Calculated properties

LDA on r²SCAN+rVV10 geometries predicts that a free-standing (001) slab of monoclinic (P21/c) Hf0.5Zr0.5O2 with 6 cation layers (Hf and Zr alternating by plane, 2×1 in-plane cell, bare surfaces, substitutional La on Hf (2) and O vacancies (1) per 53 Å² cell, dopants in the outermost cation layer at the face with the lower undoped vacuum level) (remark: the same calculation in r2SCAN+rVV10 missed its lab check; includes a lasting rearrangement of the host) has an E_seg(La) relative to mid-slab sites (negative if the segregated site is preferred) of -1.307 eV per La.
PBEsol on r²SCAN+rVV10 geometries gives a free-standing (001) slab of monoclinic (P21/c) ZrO2 with 6 cation layers (dopants in the second cation layer: 1 La for Zr and 1 interstitial H in a bare 2×1 cell of 54 Å²) (remark: the same calculation in r2SCAN+rVV10 missed its lab check) an E_seg(La) relative to mid-slab sites (negative if the segregated site is preferred) of -0.879 eV per La.
r²SCAN+rVV10 predicts that a free-standing (111) slab of monoclinic (P21/c) HfO2 with 6 cation layers (bare surfaces, 1 La_Hf paired with 1 H_i per 49 Å² of cell area, dopants in the surface cation layer) (remark: this method missed its lab check) has an E_seg(La) relative to mid-slab sites (negative if the segregated site is preferred) of -2.933 eV per La.
PBEsol on r²SCAN+rVV10 geometries predicts that an isolated TiO2(101) slab of 6 cation layers cleaved from bulk anatase (I41/amd) (2×1 in-plane supercell, bare slab, 1 La replacing Ti plus 1 F replacing O in a 39 Å² cell, dopants one cation layer below the surface) (remark: the same calculation in r2SCAN+rVV10 missed its lab check) has an E_seg(La) relative to mid-slab sites (negative if the segregated site is preferred) of -0.186 eV per La.